First-principles data

Q: What does r2SCAN shifted to the HSE06 gap give for Zn2SiO4 [R-3]?
A: The RI (long-wavelength limit) is 1.67, the electronic part of the relative permittivity (ε$_{el}$) is 2.79, the index of refraction at 589 nm is 1.69, the static electronic birefringence is 0.019, the optical birefringence at 589 nm is 0.020 and the reciprocal dispersive power is 54.
As measured, it has a refractive index of 1.691 (willemite, at 589 nm) and a size of the birefringence of 0.02 (rhombohedral).

Q: What does r2SCAN+rVV10 shifted to the HSE06 gap give for rubidium yttrium selenide (RbYSe$_4$) [P4/nbm]?
A: The RI (long-wavelength limit) is 2.57, the electronic part of the relative permittivity (ε$_{el}$) is 6.60, the index of refraction at 589 nm is 2.85, the static electronic birefringence is 0.539, the optical birefringence at 589 nm is 0.745 and the optical absorption edge at 1 μm⁻¹ (direct transitions only) is 2.46 eV.

Task: estimate the r2SCAN+rVV10 shifted to the HSE06 gap result for strontium copper neptunium selenide (Sr$_2$Cu$_2$NpSe$_5$) [C2/m].
Answer: RI (long-wavelength limit) 2.78, electronic part of the relative permittivity (ε$_{el}$) 7.75, index of refraction at 589 nm 2.74, static electronic birefringence 0.300, optical birefringence at 589 nm 0.349 and optical absorption edge at 1 μm⁻¹ (direct transitions only) 1.41 eV

Task: estimate the r2SCAN shifted to the HSE06 gap result for KNp(AsO$_4$)$_2$ [C2/m].
Answer: RI (long-wavelength limit) 1.79, electronic part of the relative permittivity (ε$_{el}$) 3.20, index of refraction at 589 nm 1.85, static electronic birefringence 0.084, optical birefringence at 589 nm 0.090 and reciprocal dispersive power 15

Task: estimate the r2SCAN shifted to the HSE06 gap result for Na3Sc2NpSe6 [C2/m].
Answer: RI (long-wavelength limit) 2.48, electronic part of the relative permittivity (ε$_{el}$) 6.15, index of refraction at 589 nm 2.97, static electronic birefringence 0.303, optical birefringence at 589 nm 0.896 and optical absorption edge at 1 μm⁻¹ (direct transitions only) 1.90 eV

Task: estimate the r2SCAN+rVV10 shifted to the HSE06 gap result for rubidium platinum oxide (Rb$_4$PtO$_2$) [R$\bar{3}$m].
Answer: RI (long-wavelength limit) 2.05, electronic part of the relative permittivity (ε$_{el}$) 4.21, index of refraction at 589 nm 2.23, static electronic birefringence 0.068, optical birefringence at 589 nm 0.106 and optical absorption edge at 1 μm⁻¹ (direct transitions only) 2.39 eV

Task: estimate the r2SCAN shifted to the HSE06 gap result for TlSn$_2$(PO$_4$)$_3$ [R$\bar{3}$c].
Answer: RI (long-wavelength limit) 1.70, electronic part of the relative permittivity (ε$_{el}$) 2.88, index of refraction at 589 nm 1.72, static electronic birefringence 0.025, optical birefringence at 589 nm 0.026 and reciprocal dispersive power 51

Q: What does r2SCAN shifted to the HSE06 gap give for CaB5O7F3 [Cmc21]?
A: The RI (long-wavelength limit) is 1.52, the electronic part of the relative permittivity (ε$_{el}$) is 2.32, the index of refraction at 589 nm is 1.53, the static electronic birefringence is 0.058, the optical birefringence at 589 nm is 0.060 and the reciprocal dispersive power is 100.

Q: What does r2SCAN shifted to the HSE06 gap give for SrAgGaF6 [P-31c]?
A: The RI (long-wavelength limit) is 1.50, the electronic part of the relative permittivity (ε$_{el}$) is 2.26, the index of refraction at 589 nm is 1.51, the static electronic birefringence is 0.020, the optical birefringence at 589 nm is 0.021 and the reciprocal dispersive power is 74.

Task: estimate the r2SCAN+rVV10 shifted to the HSE06 gap result for C$_{24}$H$_{19}$NO$_5$S [P1].
Answer: RI (long-wavelength limit) 1.83, electronic part of the relative permittivity (ε$_{el}$) 3.36, index of refraction at 589 nm 1.90, static electronic birefringence 0.365, optical birefringence at 589 nm 0.434 and reciprocal dispersive power 17

Task: estimate the r2SCAN shifted to the HSE06 gap result for titanium tin fluoride (TiSnF$_6$) [C2/c].
Answer: RI (long-wavelength limit) 1.73, electronic part of the relative permittivity (ε$_{el}$) 2.98, index of refraction at 589 nm 1.77, static electronic birefringence 0.031, optical birefringence at 589 nm 0.038 and reciprocal dispersive power 24

Q: What does r2SCAN shifted to the HSE06 gap give for barium terbium plutonium oxide (BaTbPuO$_6$) [P$\bar{3}$1c]?
A: The RI (long-wavelength limit) is 2.03, the electronic part of the relative permittivity (ε$_{el}$) is 4.14, the index of refraction at 589 nm is 2.12, the static electronic birefringence is 0.139, the optical birefringence at 589 nm is 0.161 and the reciprocal dispersive power is 14.